ordered Mg₀.₅Zn₀.₅O (R3̄m), substitutional Cl on the O site, 1 in 14 | r²SCAN | ΔE_sub 5.54 eV
KMgZn₃AsO₃ (Amm2) | GGA-PBE (remark: doubtful: the cell and its end members may not have kept one structure) | alloy formation enthalpy from the P6̄m2 parent compounds KZn₄AsO₃ and KMg₄AsO₃ 5.840 meV/atom